According to HSE06 + one-dimensional multiphonon theory, an oxygen interstitial paired with a hydrogen interstitial in α-quartz SiO2 (μ_tot(q = +1) = 0 μB, μ_tot(q = 0) = 1 μB, q = 0 in a metastable atomic configuration) (remark: a lower electronic state was found; the carrier changes its orbital on the way; one vibration describes it poorly; such values missed their lab check badly, and real capture can be far faster) has a σ_p (direct multiphonon, 300 K, q = 0) of 1.6e-17 cm², a σ_p (direct multiphonon, 150 K, q = 0) of 3.8e-18 cm², a σ_p (direct multiphonon, 450 K, q = 0) of 3.9e-17 cm², a hole capture coefficient C_p at 300 K by direct multiphonon capture, initial charge state 0 of 9.1e-11 cm³/s and an activation energy of the hole capture cross section near 300 K for charge state 0 of 0.06 eV. According to HSE06, an N vacancy near the SiO2/Si3N4 interface (4.6 Å into a-Si3N4 from interface 1, 3 Si neighbors (E_F = E_VBM of a-Si3N4, μ set by N2 molecules)) (remark: one site in one model; not checked against measurements) has an E_form(q = 0) of 3.69 eV, an E_form(q = -1) of 6.74 eV and an E_form(q = -2) of 10.60 eV. At the HSE06 (partly with r2SCAN force constants) + T-matrix level, substitutional scandium on the silicon site in 4H-SiC (4H structure, k site of the Si sublattice, defect charge -1) (remark: not checked against measurements; the defect's scattering is probably a little low; a weak resonance can come from the cell's size; from a small supercell, whose images affect the defect strongly) shows a resonant frequency of phonon–defect scattering of 5.5 THz. According to r2SCAN, Mn on Pt's site at the intrinsic stacking fault on (111) in Pt in Fm-3m (remark: this method missed its lab check) has a Δγ per 1% of sites (dilute random solution estimate) of -4.3 mJ/m².